* Ba₂GaSbS₅ (Pnma): r²SCAN+rVV10 crystal density 4.31 g/cc, ΔE vs. competing phases -23 meV/atom, cohesive energy 4.38 eV atom⁻¹
* La₃Th intermetallic (R-3m): DFT-r2SCAN crystal density 7.62 g/cc, cohesive energy 4.41 eV atom⁻¹